Within DD-PBE0 on HSE06 geometries, the Ga_{Al}-B_{Al} complex in AlN (aluminium nitride) (charge +1, spin 1/2, about C1 symmetry, nucleus: Al with 4 N at 1.86 to 1.88 Å, 1.88 Å from the atom with the most spin, the lower in isotropic coupling's size of 2 such) (remark: the isotropic part lacks core polarization) is found to have an isotropic hyperfine parameter a for ²⁷Al of -28.0 MHz and a b(²⁷Al) = (A_∥ − A_iso)/2 of 1.23 MHz.